Crystal	Space group	Theory	Remark	Cs4Au3Ag–Cs4Cu3Ag mixing energy (Pmm2 endmembers as reference) [meV atom⁻¹]
Cs4Cu2AuAg	Pmm2	MACE-MPA-0 (machine-learned potential)	doubtful: the cell and its end members may not have kept one structure	-8.701